Simulation summary

1. La5O4(TeO3)2Cl3 (C2/m, no. 12): DFT-r2SCAN m_e* 1.50 m_0
2. Ba2V2Te2O11 (P2_1/m, no. 11): DFT-r2SCAN m_e* 14.00 m_0